1. bare W(110), surface W atom (bonded to 10 W, and to N of the adsorbate; 0.2 Å above the adsorbate-free surface's top heavy atom; one of 3 alike) beside intact adsorbed SiH(NMe2)3, coverage 0.88 per nm²: PBEsol ΔSCF on r2SCAN+rVV10 geometries (remark: its lab check passed, but had no case like this; at best metastable, as a reacted form is lower) W 4f7/2 core-level binding energy relative to EF (calibrated against one experimental peak) 31.36 eV, W 4f7/2 core-level shift with respect to the substrate line -0.03 eV
2. silylated SiO2 (α-cristobalite, (101) face) with 2.4 –OSi(CH₃)₃ and 2.4 residual OH per nm², W atom (in a molecule with no bond to the surface; bonded to 4 N) of intact adsorbed W(NtBu)2(NMe2)2, θ = 0.61 nm⁻²: HSE06 ΔSCF on r2SCAN+rVV10 geometries (remark: its lab check passed, but had no case like this; one of several forms of this termination; its calibration, in a metal, may not carry over; less sure for a transition metal in a compound) EB(W 4f7/2) (adsorbate-free surface E_vac = 0, calibrated to one experimental line) 37.66 eV
3. adsorbate-free Mo(110), W atom (in Cl3OW; bonded to O and 3 Cl, and to 2 Mo of the surface) of reacted WOCl4 (split into Cl3OW (on Mo) and Cl (on Mo)), θ = 0.89 nm⁻²: PBEsol ΔSCF on r2SCAN+rVV10 geometries (remark: its lab check passed, but had no case like this; its calibration, in a metal, may not carry over; other products may be lower; less sure for a transition metal in a compound) W 4f7/2 core-level binding energy relative to EF (calibrated against one experimental peak) 31.98 eV
4. NH2/H-terminated AlN(10-10) (one NH2 on each top-layer Al, one H on each top-layer N), W atom (bonded to 6 F, and to N of the surface) of intact adsorbed WF6, θ = 1.08 nm⁻²: PBEsol ΔSCF on r2SCAN+rVV10 geometries (remark: its lab check passed, but had no case like this; its calibration, in a metal, may not carry over; at best metastable, as a reacted form is lower; a bond of the surface opens; less sure, as electrons probably drifted into a level that the hole pulls down; less sure for a transition metal in a compound) EB(W 4f7/2) (adsorbate-free surface E_vac = 0, calibrated to one experimental line) 39.95 eV
5. W(001)/o-Hf0.5Zr0.5O2/W(001) capacitor, W atom (bonded to 1 H at 1.81 Å and 8 W at 2.64 to 3.33 Å; bonded to the added H; in the electrode's outer plane that the polarization points away from) at interstitial H (1.5 Å into the orthorhombic Hf0.5Zr0.5O2 from the electrode's outer plane that the polarization points away from) in a stack: LAK ΔSCF on r2SCAN geometries (remark: atoms' shifts narrowly missed their lab check; one small model of the interface) W 4f7/2 BE (vs. EF, calibrated to one measured line) 30.76 eV, W 4f BE shift vs. the mean BE inside the defect-free electrode -0.25 eV